According to DFT-PBEsol, K2GeH6 (space group P-3m1) has an effective mass of electrons of 0.39 m0.
According to LDA+U, Pb$_2$ZnO$_2$Br$_2$ (space group C2/m) has an effective mass of electrons of 0.39 m0.
At the TM level, BaSrCu4O4 (space group I-4m2) shows an effective mass of electrons of 0.37 m0.
At the DFT-PBEsol level, Mg$_2$CdZnSeS$_3$ (space group Cm) shows an effective mass of electrons of 0.19 m0.
At the TASK level, KAlGe (space group P$\bar{6}$m2) shows an effective mass of electrons of 0.53 m0.
At the HISS level, CsNaPdO$_2$ (space group C2/m) shows an effective mass of electrons of 0.68 m0.
According to DFT-PBEsol, CsScSeTe (space group R3m) has an effective mass of electrons of 0.49 m0.
At the LDA (VWN) level, MgCdZnO$_3$ (space group P3m1) shows an effective mass of electrons of 0.16 m0.
According to rev-vdW-DF2, Cd$_3$HgZn$_2$Te$_6$ (space group Cm) has an effective mass of electrons of 0.03 m0.
According to DFT-r2SCAN, K$_3$NaSiCN$_4$ (space group Cm) has an effective mass of electrons of 0.64 m0.
According to rMGGAC, Au$_2$Al$_2$Se$_3$Te (space group C2) has an effective mass of electrons of 0.26 m0.
At the vdW-DF3-opt1 level, CsBeAs (space group P6$_3$/mmc) shows an effective mass of electrons of 0.29 m0.
At the DFT-PBEsol level, BiGaO$_2$S (space group P4mm) shows an effective mass of electrons of 0.29 m0.
According to DFT-HSE06, AgCuCdSnSe4 (space group I-4) has an effective mass of electrons of 0.09 m0.
At the DFT-r2SCAN level, La$_4$N$_2$O$_3$ (space group C2/m) shows an effective mass of electrons of 1.02 m0.
According to r2SCAN+D3(BJ), Hf$_3$TiN$_4$Br$_4$ (space group Pm) has an effective mass of electrons of 1.19 m0.
At the HISS+SOC level, In$_4$As$_2$PSb (space group I$\bar{4}$) shows an effective mass of electrons of 0.05 m0.
At the DFT (LDA) level, NaInS2 (space group P3m1) shows an effective mass of electrons of 0.18 m0.
According to vdW-DF2, RbK2I3 (space group No. 164) has an effective mass of electrons of 0.32 m0.
At the DFT-r2SCAN level, Cs$_2$RbTlCl$_4$ (space group I4/mmm) shows an effective mass of electrons of 0.75 m0.
At the rVV10 level, CuAgB$_2$O$_4$ (space group C2) shows an effective mass of electrons of 0.82 m0.
According to WC, Ba$_2$ScBiO$_6$ (space group R$\bar{3}$) has an effective mass of electrons of 0.55 m0.
At the DFT-HSE06 level, Al$_6$P$_2$AsSb$_3$ (space group P3m1) shows an effective mass of electrons of 0.37 m0.
At the DFT-r2SCAN level, Sc$_6$YInO$_{12}$ (space group R$\bar{3}$) shows an effective mass of electrons of 2.21 m0.
At the DFT-PBEsol level, NaSr$_2$AcTe$_3$Se (space group Pm) shows an effective mass of electrons of 0.40 m0.
At the AM05 level, BiNbO$_4$ (space group Cmc2$_1$) shows an effective mass of electrons of 0.85 m0.
At the DFT-r2SCAN level, Au$_3$NbSeTe$_3$ (space group R3m) (remark: doubtful) shows an effective mass of electrons of 0.70 m0.
At the mBEEF level, CsAgCdTe2 (space group I-4m2) shows an effective mass of electrons of 0.23 m0.
According to DFT (LDA), Pb$_2$SrS$_3$ (space group P$\bar{3}$m1) has an effective mass of electrons of 0.22 m0.
At the vdW-DF-C09 level, Na2Al2Po3Te (space group Fmm2) shows an effective mass of electrons of 0.24 m0.
According to DFT-r2SCAN, KPN2 (space group No. 227) has an effective mass of electrons of 0.48 m0.
At the OFR2 level, InAl$_2$P$_2$Sb (space group Cm) shows an effective mass of electrons of 0.17 m0.